With RPA@r2SCAN, we obtain for barium strontium tin nitride (BaSrSn<sub>2</sub>N<sub>4</sub>) (I-4, no. 82) (remark: doubtful: the cell and its end members may not have kept one structure) an E<sub>mix</sub> (ref. BaSnN<sub>2</sub> and SrSnN<sub>2</sub>, both I-42d) of 12.99 meV atom⁻¹.